Simulation summary

Task: estimate the r2SCAN shifted to the HSE06 gap result for YCuOTe (P4/nmm, No. 129).
Answer: computed onset above band gap 0.63 eV, onset of direct absorption at 10 per μm 3.04 eV, direct absorption at 589 nm 0.00 per μm and efficiency of an ideal solar cell 0.5 μm thick by direct absorption 5.7 %

Q: What does r2SCAN meta-GGA give for Ca2Pd4GeSi3 (P-4m2)?
A: The electrons per atom (filled shells, Pd 4d) is 9.3, the band centre from the Fermi level (filled shells, Pd 4d) is -4.02 eV, the electrons per atom (filled shells, Ge 4s) is 1.5, the band centre from the Fermi level (filled shells, Ge 4s) is -8.89 eV, the electrons per atom (filled shells, Ge 4p) is 3.0 and the band centre from the Fermi level (filled shells, Ge 4p) is -3.48 eV.

Q: What does r2SCAN meta-GGA give for LaMg2Au4Zn (R-3m, No. 166)?
A: The interband ε2 (3 eV) is 8.3 and the interband ε2 (5 eV) is 4.7.

Task: estimate the r2SCAN meta-GGA result for tin-119 Mössbauer spectra of Pt2SnSb (P-6m2, No. 187).
Answer: isomer shift against CaSnO3 or SnO2 (Sn) 1.73 mm/s, quadrupole splitting (Sn) -0.50 mm/s, field gradient Vzz (Sn) 5.99 ×10²¹ V/m² and field gradient's asymmetry (Sn) 0.00

Task: estimate the r2SCAN+U result for Li2MnP4O12 (Pnma, No. 62).
Answer: quadrupole coupling size (Mn) 29.5 MHz and highest NQR line (Mn) 7.95 MHz

Task: estimate the r2SCAN+rVV10 result for C6ON4 (P21/c).
Answer: nearest neighbours (C–N) 1.15 Å and nearest neighbours (C–O) 1.42 Å

Task: estimate the r2SCAN+rVV10 result for C28H34N4 (P-1, No. 2).
Answer: mean Bader basin volume (C) 9.6 Å³, mean Bader basin volume (H) 6.8 Å³ and mean Bader basin volume (N) 13.2 Å³

Q: What does r2SCAN meta-GGA give for Nb2Co3Rh3 (Pmmm, No. 47)?
A: The field gradient Vzz (Nb) is -0.31 ×10²¹ V/m², the field gradient's asymmetry (Nb) is 0.91, the quadrupole coupling size (Nb) is 2.43 MHz and the highest NQR line (Nb) is 0.376 MHz.

Q: What does r2SCAN + SOC give for CsRb2AgS2 (Pnnm)?
A: The valence spin splitting is 0.00 meV, the valence spin splitting coefficient α is 0.00 eV Å, the conduction spin splitting is 0.00 meV and the conduction spin splitting coefficient α is 0.00 eV Å.

Q: What does r2SCAN meta-GGA give for LaCuW2O8 (P-1, No. 2)?
A: The hole mass (at 22° from b) is 2.2 m_e and the hole mass (at 21° from a) is 5.6 m_e.

Task: estimate the r2SCAN meta-GGA result for half-Heusler DyPtSb.
Answer: formation energy -1.38 eV/atom

Task: estimate the r2SCAN meta-GGA result for TbOsB2 (Pnma, No. 62).
Answer: elastic constant (C44) 169 GPa, elastic constant (C55) 146 GPa and elastic constant (C66) 108 GPa

Q: What does r2SCAN+U give for Sr3Mn2RuO9 (P-3m1, No. 164)?
A: The reflectance (450 nm) is 24 %, the reflectance (550 nm) is 23 %, the reflectance (633 nm) is 22 % and the reflectance (650 nm) is 22 %.

Task: estimate the r2SCAN meta-GGA result for Ba6Pd2Ag (P-31m).
Answer: mean Bader charge (Ba) 0.86 e, mean Bader charge (Pd) -1.75 e and mean Bader charge (Ag) -1.64 e

Task: estimate the r2SCAN+rVV10 result for C15H15N5O4 (P-1).
Answer: nearest neighbours (H–N) 1.03 Å, nearest neighbours (C–H) 1.08 Å, nearest neighbours (O–N) 1.23 Å, nearest neighbours (N–N) 1.28 Å, nearest neighbours (C–N) 1.32 Å and nearest neighbours (C–O) 1.34 Å

Task: estimate the r2SCAN meta-GGA result for Hf3MnRu2 (P4/mmm) (remark: With all its spins parallel, the crystal lies 28 meV per spin above this order in r2SCAN, which is far more than in the model. So its spins don't follow the model, and none of these values can be relied on).
Answer: mean spins with what they induce (Mn) 1.47 μB

Task: estimate the r2SCAN+U shifted to the HSE06 gap result for Mn4B2S6O25 (P-3, No. 147).
Answer: refractive index at long wavelengths 1.63, electronic permittivity 2.65, refractive index at 589 nm 1.64, birefringence at long wavelengths 0.021, birefringence at 589 nm 0.022 and Abbe number 74

Q: What does r2SCAN meta-GGA give for Ca2MnGaSe5 (Cmc21)?
A: The plasma frequency is 1.34 eV, the rms Fermi velocity is 2.82 ×10⁵ m/s, the resistivity times mean free path is 86.3 ×10⁻¹⁶ Ω m², the lowest plasma frequency is 1.28 eV, the highest plasma frequency is 1.38 eV and the resistivity times mean free path along best axis is 70.4 ×10⁻¹⁶ Ω m².

Task: estimate the r2SCAN+rVV10 result for K8H3Br4Cl (R-3m, No. 166).
Answer: electron effective mass 0.60 m_e

Task: estimate the r2SCAN meta-GGA result for Sr2Au7Sn (P-4m2, No. 115).
Answer: mean interband ε2 from 800 to 2500 nm 43

Q: What does r2SCAN meta-GGA give for Mg14HfNb (Amm2, No. 38)?
A: The quadrupole coupling size (Nb) is 9.28 MHz and the highest NQR line (Nb) is 1.51 MHz.

Task: estimate the HSE06 hybrid DFT result for C10H15N3O2 (P2/c, No. 13).
Answer: computed band gap 2.27 eV

Q: What does r2SCAN+rVV10 give for C12H13ClN2O3 (P21, No. 4)?
A: The volume is 9.7 Å³/atom.

Task: estimate the r2SCAN meta-GGA result for RbNiPaS3 (Cmcm).
Answer: volume 24.0 Å³/atom